rVV10 gives PtNi₃GeSi₃ in Pm (biaxial ε∥ = +0.8%, (001) plane) a N(E) within ~0.2 eV of EF of 0.343 states/eV per atom, a strain energy of 1.179 meV/atom and a direction-averaged in-plane stress σip (positive for tension) of 1.763 GPa.